Computed values

Within GGA-PBE, TaSi2 (space group Fddd) is found to have a near-Fermi-level density of states (DOS, window half-width ≈ 0.4 eV) of 0.299 states/eV per atom.
Within r²SCAN, the Ag_Co defect in cubic cobalt (space group Fm-3m) (1 in every 27 substituted) is found to have a near-Fermi-level density of states (DOS, window half-width ≈ 0.4 eV) of 0.730 states/eV per atom, a spin polarisation near the Fermi level of -65.04 %, a net μ_spin per cell of 48.36 μ_B and a maximum local spin moment of 1.981 μ_B.
Within GGA-PBEsol, a neutral Ni vacancy in CoNiSi4 (space group P4/mmm) (24-atom cell) is found to have a near-Fermi-level density of states (DOS, window half-width ≈ 0.4 eV) of 0.240 states/eV per atom.
Within GGA-PBEsol, the (11-20) facet of hexagonal vanadium monoselenide (space group P63/mmc) (5.5 Å slab) (remark: not the ground state) is found to have a near-Fermi-level density of states (DOS, window half-width ≈ 0.4 eV) of 0.695 states/eV per atom, a spin polarisation near the Fermi level of 16.68 % and a maximum local spin moment of 1.535 μ_B.
Within r²SCAN, the Ge_As defect in black arsenic (1 in every 24 substituted) is found to have a near-Fermi-level density of states (DOS, window half-width ≈ 0.4 eV) of 0.149 states/eV per atom.
Within optB86b-vdW, the Sb_S defect (next to 3 Ta) in hexagonal TaMoS4 (space group P-6m2) (1 in every 16 substituted) is found to have a near-Fermi-level density of states (DOS, window half-width ≈ 0.4 eV) of 0.313 states/eV per atom.
Within DFT-LDA, hexagonal Ti2AlN (space group P63/mmc) is found to have a near-Fermi-level density of states (DOS, window half-width ≈ 0.4 eV) of 0.448 states/eV per atom.
Within DFT-LDA, delta-tungsten mononitride is found to have a near-Fermi-level density of states (DOS, window half-width ≈ 0.4 eV) of 0.486 states/eV per atom.
δ′-NbN (space group P63/mmc) was studied in r²SCAN, where its near-Fermi-level density of states (DOS, window half-width ≈ 0.4 eV) equals 0.178 states/eV per atom.
Within GGA-PBE, monoclinic Nb4V2C3 (space group C2/m) is found to have a near-Fermi-level density of states (DOS, window half-width ≈ 0.4 eV) of 0.597 states/eV per atom.
The B_C defect (next to 4 Hf and 2 Ti) in cubic Hf3TiC4 (space group Pm-3m) (1 in every 16 substituted) was studied in GGA-PBEsol, where its near-Fermi-level density of states (DOS, window half-width ≈ 0.4 eV) equals 0.171 states/eV per atom.
Within GGA-PBEsol, Mg substituting for Al in GaAlPSb (space group R3m) (1 in 7) is found to have a near-Fermi-level density of states (DOS, window half-width ≈ 0.4 eV) of 0.131 states/eV per atom.
Within vdW-DF2, cubic perovskite SrCrO3 (space group Pm-3m) (remark: doubtful) is found to have a near-Fermi-level density of states (DOS, window half-width ≈ 0.4 eV) of 0.561 states/eV per atom.
Within GGA-PBEsol, the V_Co^{0} defect (next to 2 Co, 2 Pt and 6 Si) in monoclinic Co2PtPdSi4 (space group Pm) (cell size N_atoms = 32) is found to have a near-Fermi-level density of states (DOS, window half-width ≈ 0.4 eV) of 0.317 states/eV per atom.
Within DFT-LDA, Cu3Au-type PtCu3 is found to have a near-Fermi-level density of states (DOS, window half-width ≈ 0.4 eV) of 0.426 states/eV per atom.
Within DFT-LDA, the Hf_Nb defect in rhombohedral TaNbC2 (space group R-3m) (1 in every 7 substituted) is found to have a near-Fermi-level density of states (DOS, window half-width ≈ 0.4 eV) of 0.319 states/eV per atom.